Computed values

According to LAK on r²SCAN geometries, an In atom (bonded to 6 O; to 5 O without the defect; 2.72 Å from the defect) at interstitial H (charge -1; as a hydroxyl; nearest metals Zn at 2.5 Å, Zn at 2.6 Å, Zn at 2.6 Å, Ga at 2.7 Å and In at 2.7 Å) in amorphous mixed oxide of indium, gallium and zinc in the atomic proportions 2:1:3 (remark: such values missed their lab check, which had only other elements; a learned potential made the glass; it may ionize in a larger cell; metals trap two of the electrons, and in HSE06 such forms are almost never as stable as charge +1) has a ¹¹⁵In nuclear quadrupole coupling constant (C_Q) of 277 MHz.